Simulation summary

K2VOF5 [Cm]
functional: r²SCAN
electronic band gap at the r2SCAN level without SOC: 3.29 eV

RbNaWS4 [P2_1/m]
functional: r²SCAN
electronic band gap at the r2SCAN level without SOC: 2.04 eV

InCrO4Cl [C2/m]
functional: r²SCAN
electronic band gap at the r2SCAN level without SOC: 2.61 eV

C7H9NO [Pc]
functional: r²SCAN
electronic band gap at the r2SCAN level without SOC: 3.90 eV

C24H32N10O10Zn [P-1]
functional: r²SCAN
electronic band gap at the r2SCAN level without SOC: 2.72 eV

Mg2GeS4 [Pnma]
functional: r²SCAN
electronic band gap at the r2SCAN level without SOC: 2.78 eV

La3ScSe6 [Cmc2_1]
functional: r²SCAN
electronic band gap at the r2SCAN level without SOC: 2.27 eV

CaBiCuS3 [P2_1/m]
functional: r²SCAN
electronic band gap at the r2SCAN level without SOC: 1.33 eV

Al2S3 [R-3c]
functional: r²SCAN
electronic band gap at the r2SCAN level without SOC: 2.88 eV
measured: Al2S3 (P61): band gap 4.1 eV

NbTeI3 [P2/c]
functional: r²SCAN
electronic band gap at the r2SCAN level without SOC: 0.68 eV

C14H10FN3O [P-1]
functional: r²SCAN
electronic band gap at the r2SCAN level without SOC: 1.84 eV

C10H16ClN3O3 [P-1]
functional: r²SCAN
electronic band gap at the r2SCAN level without SOC: 1.94 eV

Cs2YbBr4 [I4/mmm]
functional: r²SCAN
electronic band gap at the r2SCAN level without SOC: 0.84 eV

Ca2ZrTiSi2O10 [P-1]
functional: r²SCAN
electronic band gap at the r2SCAN level without SOC: 3.67 eV

Na2TlPaTe4 [P2/m]
functional: r²SCAN
electronic band gap at the r2SCAN level without SOC: 0.37 eV

LiBa2AgO4 [P4/mmm]
functional: r²SCAN
electronic band gap at the r2SCAN level without SOC: 0.96 eV